crystal; case; theory; remark; reaction energy of the ligand uptake step [eV]
HfO2(-111) (monoclinic, chlorinated surface, 9.2 Cl/nm²); reaction Hf* + Cl* + H(Me2amd)(g) → Hf(Me2amd)* + HCl(g) (Me2amd = N,N'-dimethylacetamidinate) at a top Hf atom (originally bonded to 4 O and 3 Cl), 1.31 nm² surface cell; r2SCAN+rVV10; "not checked against measurements; includes the strain of a crowded layer; may include a rearrangement of the surface"; -0.78
(01-12) face of α-AlF3 after addition of one AlF3 formula unit; reaction Al(NMe3)* + NMe3(g) → Al(NMe3)2* at the added Al atom (originally bonded to 5 F), 1.92 nm² surface cell; HSE06-D3(BJ)//r2SCAN+rVV10; "not checked against measurements; a state may be metastable"; -0.89